According to RPBE ΔSCF on r2SCAN+rVV10 geometries, a C atom (bonded to 3 H and N; one of 6 alike) of intact adsorbed ZrCp(NMe2)3 on adsorbate-free Cu (111) facet (adsorption density 0.67 nm⁻²) (remark: not checked against measurements) has a core-level C 1s binding-energy shift (relative to C bonded to 3 H and N in gaseous ZrCp(NMe2)3, after adding the adsorbate-free surface's work function) of -0.63 eV. At the ωB97M-V/C-PCM//B3LYP-D4 level, Al–P bond oxidation in AlCl₂(H₂O)-PH₂ (AlP cluster model) by aqueous Br₂ (stepwise oxidative pathway, 1 M etchant, 3 added explicit waters) (remark: this method missed its lab check; no saddle was found, so a constrained structure stands in for it; includes the metal's uptake of water; the metal may hold too few waters) shows a Gibbs energy of the first transition state relative to the separated reactants (P-Br forms and Br-Br breaks, 25 °C) of -8.5 kJ/mol. At the HISS + transition-state theory with a kT/h prefactor level, a dangling bond of N3≡Ga• type near the SiO$_{2}$ interface with both polar faces of Al$_{0.25}$Ga$_{0.75}$N (0.6 Å into the Al0.25Ga0.75N from interface 1, the metal face, (0001), of Al0.25Ga0.75N against SiO2, total charge 0, reaction: among the atoms of Ga-H + HF, a step that breaks Ga-H and F-H and forms Al-F and H-H) (remark: one path at one site in one model; a more direct path may be much lower; an end point may not be fully relaxed; not checked against measurements) shows a log10 of the zero-point-corrected reverse rate per second (at 125 °C) of 6.3 and a log10 of the zero-point-corrected reverse rate per second (at 400 °C) of 9.3. According to r2SCAN+rVV10, layered hexagonal AlN co-doped with 25 cat% Sr and 25 cat% Ti, held flat (stress-free, Al$_{24}$Sr$_{12}$Ti$_{12}$N$_{48}$ SQS supercell, one configuration) (remark: the same calculation in HSE06 missed its lab check) has a calculated band gap (counting any defect levels) of 0.9 eV. According to HSE06, La on Hf's site next to a vacancy of O in HfSiO4 in I41/amd (charge -2, spin 1/2, about Cs symmetry, nucleus: Si with 3 O at 1.70 to 1.72 Å, 2.99 Å from the atom with the most spin) has a net spin on the atom (in its Voronoi cell) of 0.135 electrons, a net s spin on the atom (in its PAW sphere) of 0.009 electrons, a net p spin on the atom (in its PAW sphere) of 0.012 electrons and a net d spin on the atom (in its PAW sphere) of 0.014 electrons. According to PBEsol + non-self-consistent spin-orbit coupling on rescaled r2SCAN geometries, a free-standing 1.26 nm thick (001) film of IrSi in Pnma (16 atomic layers, both faces Si-terminated and cut 0.89 Å above the next Ir layer, 300 K, current along [010]) (remark: not checked against measurements) has a ballistic conductance per width (Fermi level shifted by -0.2 eV) of 9.12 G₀/nm, a ballistic conductance per width (Fermi level shifted by -0.1 eV) of 9.81 G₀/nm, a ballistic conductance per width (Fermi level shifted by +0.1 eV) of 11.7 G₀/nm and a ballistic conductance per width (Fermi level shifted by +0.2 eV) of 11.5 G₀/nm. According to r2SCAN, an O atom (bonded to 1 In and 3 Zn; to 1 In, 1 Ga and 2 Zn without the defect; 1.92 Å from the defect) at an O vacancy with two H 3.6 and 3.9 Å away (charge +2; as one H on metal and a hydroxyl; the missing O was bonded to 1 In and 3 Zn; the metals nearest to the vacant site are Zn at 1.7 Å, Zn at 2.2 Å, Zn at 2.2 Å, In at 2.5 Å and Zn at 3.0 Å) in amorphous In-Ga-Zn oxide (In:Ga:Zn = 2:1:3) (remark: not checked against measurements; a learned potential made the glass; without the cell's charged background, about 0.2 eV higher per unit of positive charge; with the core hole its sign may differ) has an initial-state O 1s binding-energy shift (relative to its element's mean in the defect-free film) of 0.37 eV and an initial-state O 1s binding-energy shift (relative to the same atom without the defect) of 0.90 eV. According to r2SCAN, a Ga atom (neighbours O at 1.83, 1.93, 1.95, 1.95 and 2.12 Å; nearest metal Zn at 3.12 Å) in amorphous Ga-Zn-O with Ga:Zn = 1:1 (quenched structure 3, no defects) (remark: not checked against measurements; a learned potential made the glass) has an initial-state Ga 1s binding-energy shift (relative to its element's mean in the defect-free film) of -0.15 eV. At the r2SCAN+rVV10//rev-vdW-DF2 level, CF$_{3}$CHO(ads) on Rh(100) (remark: the same calculation in rev-vdW-DF2 missed its lab check) shows an adsorption energy (negative if bound) of -1.93 eV and a formation energy (against H2O(g), CH4(g), HF(g) and H2(g)) of 3.24 eV. According to r2SCAN ΔSCF on r2SCAN+rVV10 geometries, an O atom (bonded to C and Al) of intact adsorbed Al(OEt)3 on α-cristobalite SiO2(101) with 4.9 single silanols per nm² (coverage 0.61 per nm²) (remark: not checked against measurements) has a core-level O 1s binding-energy shift (relative to O bonded to C and Al in gaseous Al(OEt)3) of -0.63 eV, an initial-state part of the O 1s shift (relative to O bonded to C and Al in gaseous Al(OEt)3) of -0.15 eV and a final-state (screening) part of the O 1s shift (relative to O bonded to C and Al in gaseous Al(OEt)3) of -0.48 eV. According to ωB97M-V/C-PCM//B3LYP-D4, Si–O bond cleavage in Si(OSiH$_{3}$)$_{2}$(OH)-OH (a cluster model of SiO$_{2}$) by H$_{2}$F$_{3}$⁻ in aqueous solution (associative pathway, 3 additional explicit waters, etchant concentration 1 mol/L) (remark: this method missed its lab check) has a Gibbs energy of the reactant complex relative to the separated reactants (25 °C) of 16.2 kJ/mol, a Gibbs energy of the first transition state relative to the separated reactants (Si-F forms and H transfer, 25 °C) of 49.1 kJ/mol, a Gibbs energy of the intermediate relative to the separated reactants (adduct, 25 °C) of 27.3 kJ/mol, a Gibbs energy of the second transition state relative to the separated reactants (Si-O breaks, 25 °C) of 32.8 kJ/mol and a Gibbs energy of the product complex relative to the separated reactants (25 °C) of 15.2 kJ/mol. At the optB86b-vdW on r2SCAN geometries level, zinc impurity atoms dissolved in Ni$_{2}$Al$_{3}$ in P-3m1 (element-rich limits at μ$_{i}$ = μ$_{i}$(pure element) or where a vacancy formation energy reaches zero, other compounds neglected) (remark: the same calculation in r2SCAN missed its lab check; this route is in doubt) shows an equilibrium activation energy of diffusion by Ni vacancies, from its most stable site (Ni-rich) of 6.24 eV, an equilibrium activation energy of diffusion by Al vacancies, from its most stable site (Ni-rich) of 2.55 eV, an equilibrium activation energy of diffusion by Ni vacancies, from its most stable site (Al-rich) of 3.03 eV and an equilibrium activation energy of diffusion by Al vacancies, from its most stable site (Al-rich) of 4.49 eV. According to r2SCAN+rVV10, the reaction 1/2 F2(g) → F(surface) on Nb(110) + 26.1 F/nm² (adsorbed on the bare surface) (0.92 nm² slab cell) (remark: this method missed its lab check; a rebuilt layer, which a real surface needn't reach) has a mean reaction energy (from zero up to this coverage) of -4.48 eV and a mean reaction energy (from 19.5 per nm² up to this coverage) of -3.95 eV. According to r2SCAN-D4//ωB97X-D3(BJ), the gas-phase EI fragmentation e⁻ + GeF{N(SiMe3)2} → GeF⁺ + •N(SiMe3)2 + 2 e⁻ (hmds: bis(trimethylsilyl)amido) (remark: not checked against measurements) has a thermochemical threshold energy at 0 K of 11.52 eV. At the r2SCAN+rVV10 level, the band of the Si-N stretch of NH2 bonded to Si (mixed with the rock of NH2 bonded to Si; one mode per cell) at the reacting site after the step N-MoCl4* + NH3 → N-MoCl3(NH2)* + HCl (earlier: MoCl5 binds at N-H and loses Cl as HCl; one surface proton had also moved) on β-Si3N4(0001) with 6.0 NH2 and 6.0 NH per nm² (1.5 nm² cell) (remark: not checked against measurements; the product may have lower forms) shows an infrared intensity (per cell, field normal to the surface) of 5.1 km/mol. At the PBEsol on HSE06 geometries level, a Mg–Mg defect pair (MgAl–MgAl) in alpha-aluminum oxide (charge +1, spin 3/2, about C1 symmetry, nucleus: O with 3 Al at 1.86 to 2.19 Å and 1 Mg at 1.97 Å, 2.95 Å from the atom with the most spin) (remark: the ground state is unsure) shows an isotropic ¹⁷O hyperfine coupling a of -5.42 MHz, an axial ¹⁷O hyperfine coupling b (A∥ = a + 2b) of -21.2 MHz, a quadrupole coupling eQVzz/h of ¹⁷O of -6.52 MHz and a net spin on the atom (in its Voronoi cell) of 0.423 electrons.